{"compound": "chlorothiazide (C7H6ClN3O4S2)", "space_group": "P1, #1", "system": "(001)-plane biaxial strain: +1.5%", "method": "r2SCAN+D3(BJ)", "remark": "doubtful", "mh* (harmonic average over directions) [mₑ]": 5.333}
{"compound": "Sr2Ca2Sb2S", "space_group": "I4/mmm", "method": "DFT (PBEsol)", "mh* (harmonic average over directions) [mₑ]": 0.329}
{"compound": "CsSr2BiO5", "space_group": "Immm", "method": "HSE06 hybrid DFT", "remark": "doubtful", "mh* (harmonic average over directions) [mₑ]": 1.831}
{"compound": "Al4Te4BrClI2", "space_group": "P1, #1", "method": "DFT-LDA", "mh* (harmonic average over directions) [mₑ]": 0.679}
{"compound": "cadmium manganese telluride CdMnTe2", "space_group": "Cm, #8", "system": "(001)-plane biaxial strain: -2%", "method": "DFT (PBEsol)", "remark": "doubtful", "mh* (harmonic average over directions) [mₑ]": 0.331}
{"compound": "BeZn3Se2Te2", "space_group": "Pmm2, #25", "method": "DFT (PBEsol)", "mh* (harmonic average over directions) [mₑ]": 0.238, "50th-percentile optical transition energy [eV]": 4.890}
{"compound": "tin disulfide (SnS2)", "space_group": "R-3m, #166", "system": "(10-10)-plane biaxial strain: +1.5%", "method": "rev-vdW-DF2", "remark": "doubtful", "mh* (harmonic average over directions) [mₑ]": 1.159}
{"compound": "germania (GeO2)", "space_group": "C2/m, #12", "method": "HSE06 hybrid DFT", "remark": "doubtful", "mh* (harmonic average over directions) [mₑ]": 3.467}